Calculated properties

Crystal; Space group; Method; E_form [eV atom⁻¹]
BaMnIrO6; #149; DFT-r2SCAN; -1.79